Simulation summary

Calculations on one impact of a neutral 50 eV Ne atom on uncovered (-111) face of HfO2 in the monoclinic phase (incident along the normal, aimed at a point 0.1 Å from the highest Hf atom, on a line that passes 1.69 Å from O at the top and 0.10 Å from Hf 0.9 Å below the top, slab at 0 K) with r²SCAN molecular dynamics (remark: not checked against measurements; the pseudopotentials make the closest collision's repulsion too high; one trajectory, not a mean) yield a kinetic energy retained by the reflected neon of 32.31 eV, a fraction of incident energy retained by the reflected Ne of 64.6 %, a polar exit angle θf of scattered Ne, measured from the normal of 11 ° and a deflection angle of the reflected Ne from its incoming direction of 169 °.
Calculations on an O vacancy in the interfacial region of orthorhombic Hf0.5Zr0.5O2(100) on amorphous SiO2 (5.9 Å into the orthorhombic Hf0.5Zr0.5O2 from interface 1, at a site bonded to 1 Hf + 2 Zr) with DFT-r2SCAN (remark: one site in one model; the same calculation in HSE06 missed its lab check) yield an ε(+2/+1) above the valence band of orthorhombic-phase Hf0.5Zr0.5O2 of 2.82 eV, an ε(+1/0) above the valence band of orthorhombic-phase Hf0.5Zr0.5O2 of 3.33 eV, an ε(0/-1) above the valence band of orthorhombic-phase Hf0.5Zr0.5O2 of 4.21 eV and an ε(-1/-2) above the valence band of orthorhombic-phase Hf0.5Zr0.5O2 of 4.33 eV.
Calculations on amorphous PdAl (melt-quenched, atoms at rest) with r²SCAN + Kubo-Greenwood on PBEsol geometries (remark: this method missed its lab check on glasses; a learned potential made the glass) yield a residual resistivity of 103 μΩ-cm.
With rev-vdW-DF2//PBE0-D3(BJ), we obtain for the gas-phase reaction SiCl3OCH3 → SiCl3O + CH3 (remark: not checked against measurements) a ΔrH(298 K) of 401.1 kJ/mol.
With r²SCAN+rVV10, we obtain for acetylacetone (enol) adsorbed on amorphous Al2O3 with 7.2 OH/nm² (1.11 nm² cell) (remark: one patch of a glass that a learned potential made; the slab has a lower form) an adsorption-induced dipole moment per cell, positive if its positive end points away from the surface of 0.49 e Å, a zero-point correction to the adsorption energy, ΔE_ZPE of 0.07 eV and a harmonic adsorption entropy at 250 °C and 1 bar of -205 J/(mol K).
Calculations on a Ga dangling bond (backed by three N) near the interface of Al2O3 on Al0.25Ga0.75N(0001) (0.9 Å into the Al0.25Ga0.75N from interface 1, the Ga face, (0001), of Al0.25Ga0.75N against Al2O3, total charge +1, reaction: Ga-H + H on an anion → bare Ga + H2) with r²SCAN + transition-state theory with a kT/h prefactor (remark: one path at one site in one model; not checked against measurements) yield a log10 of the backward rate constant in s⁻¹, including ZPE correction, at 125 °C of 10.6 and a log10 of the backward rate constant in s⁻¹, including ZPE correction, at 400 °C of 11.7.
Calculations on an isolated neutral N–Cl atom pair (lowest electronic state found, relative to the separate atoms) with scalar-relativistic Hartree-Fock (remark: not checked against measurements) yield a two-body interaction energy at 0.35 Å separation of 825.7 eV, a two-body interaction energy at 0.4 Å separation of 590.7 eV, a two-body interaction energy at 0.45 Å separation of 437.8 eV, a two-body interaction energy at 0.5 Å separation of 335.1 eV, a two-body interaction energy at 0.6 Å separation of 208.9 eV and a two-body interaction energy at 0.7 Å separation of 125.3 eV.
Calculations on an H atom (neighbours Ga at 1.61 Å (which has 3 O), In at 2.02 Å (5 O); nearest O at 2.67 and 2.73 Å) at an O vacancy holding one H (charge +1; as H on metal; the missing O was bonded to 1 In, 2 Ga and 1 Zn; nearest metals Ga at 1.8 Å, In at 2.0 Å, Ga at 2.5 Å, Zn at 2.6 Å and Ga at 3.7 Å) in amorphous multicomponent oxide with In, Ga and Zn cations in a mole ratio of 1:2:1 with HSE06 on r²SCAN geometries (remark: such values missed their lab check, which had only other elements; a learned potential made the glass) yield a NQCC C_Q for ²H of 0.079 MHz and an asymmetry parameter of the nuclear quadrupole interaction of 0.12.
Calculations on a C-site vacancy neighboring C-site Cl (V_C–Cl_C) in 4H-SiC (on the hexagonal site of C and the hexagonal site of C, net spin 1 μB at charge +2 and 0 μB at charge +1, in a metastable form at charge +2) with HISS (remark: this method missed its lab check) yield a (2+/+) thermodynamic transition level above the valence band edge of 1.60 eV and a (2+/+) thermodynamic transition level below the conduction band edge of 2.08 eV.
Calculations on the gas-phase reaction Zr(NiPr2)4 → Zr(NHiPr)(NiPr2)3 + propene with transition-state theory on PBE0-D3(BJ) (remark: not checked against measurements) yield a log10[k∞(200 °C)/s⁻¹] of -16.1, a log10[k∞(300 °C)/s⁻¹] of -11.0 and a log10[k∞(400 °C)/s⁻¹] of -7.4.
With LC-ωPBE-D3(BJ)/SMD//B3LYP-D4, we obtain for the cleavage of the Si-N bond in SiH(NH2)2-NHSiH3 (a model cluster for hydrogen-rich silicon nitride or polysilazane) by aqueous HF (3 further explicit waters, etchant at 1 mol/L, associative path) (remark: this method missed its lab check; the change with temperature is unreliable; probably overstates the barrier, as another protonated group would leave first; ωB97M-V's Si-N barriers are far below those from measured etch rates) a decadic logarithm of the Eyring–Polanyi rate per bond in s⁻¹ at 80 °C with etchant at 1 mol dm⁻³ of 3.7.
Calculations on lanthanum-doped tetragonal ZrO2 (space group P42/nmc) with La on 18.8% of its cation sites and compensating vacancies on 4.69% of its O sites (stress-free, one quasi-random Zr26La6O61 cell) with DFT-r2SCAN (remark: not checked against measurements; the tetragonal cell is distorted, and is tetragonal only on average; nearer to cubic than to tetragonal) yield an ε∞ (mean) of 4.89.